First-principles data

crystal  space group  functional  result
NaFe(SeO3)2  Pnma, no. 62  r²SCAN+U shifted to the HSE06 gap  direct absorption onset at α = 1 μm⁻¹ 3.42 eV; calculated absorption threshold measured from the band-gap energy 0.04 eV; direct absorption onset at α = 10 μm⁻¹ 3.69 eV; direct contribution to the absorption coefficient at 589 nm 0.00 per μm; ideal solar cell efficiency for a 0.5 μm thick absorber with direct absorption only 1.6 %
Sr2Mg3Au4Al  P-4m2, no. 115  DFT (r2SCAN)  5d-projected electron count per Au site in the occupied bands 9.8; occupied Au 5d band centre relative to E_F -5.01 eV; 3p-projected electron count per Al site in the occupied bands 3.0; occupied Al 3p band centre relative to E_F -2.57 eV
TiIrPdCu  F-43m, no. 216  DFT (r2SCAN)  lightness (L*) 77; CIELAB red-green coordinate a* 1; yellowness (b*) -7; chroma in the CIE L*a*b* colour space 7
Pt2InGa  P2_1/m, no. 11  DFT (r2SCAN)  calculated energy gap 0.00 eV